r2SCAN ΔSCF on r2SCAN+rVV10 geometries predicts that a surface Si atom (bonded to 3 N, and to I of the adsorbate; 0.3 Å below the adsorbate-free surface's top heavy atom) beside reacted SiH2I2 (split into H2ISi (on N and Si) and I (on Si)) on bare (0001) face of beta-Si3N4 (coverage 0.67 per nm²) (remark: its lab check passed, but had no case like this; the surface is metastable, as it has a lower form; other products may be lower) has a BE(Si 2p3/2) relative to E_vac of the surface prior to adsorption (single-line experimental calibration) of 107.04 eV, a Si 2p3/2 relative binding energy (substrate line set to zero) of 0.23 eV, an initial-state Si 2p3/2 chemical shift referenced to the substrate signal of 0.45 eV and a Si 2p3/2 XPS shift due to final-state effects, measured from the substrate's own peak of -0.22 eV.